We ran DFT (PBEsol) on AlCu<sub>3</sub>Ni(11-20) [R3m] (7.8 Å film) and found that its work function φ is 4.5 eV.